Within r2SCAN with the gap of HSE06, with independent particles, Ca2AlTaO6 (P21/c) is found to have a largest principal static electronic refractive index n(0) of 1.97 and an oscillator energy in the single-oscillator model of refractive index dispersion of 9.9 eV.

Within r2SCAN+U, CuFeAu2O4 (P2/m) (remark: the magnetic order is undecided) is found to have a maximum local magnetic moment of 3.97 μ_B, a magnetization of 0.00 T, an abs((N_↑ − N_↓)/(N_↑ + N_↓)) at E_F of 0.00 % and an energy by which FM order is favored over the best competing order of -1 meV per magnetic atom.